Computed values

Task: estimate the RPA on r2SCAN's orbitals result for an extra Ag atom in amorphous Zr2Al2O7 (charge +1, mean over cells) (remark: not checked against measurements; a learned potential made the glass; from 1 of 2 cells).
Answer: change from r2SCAN in the barrier to migrate 10 Å from its lowest site 0.04 eV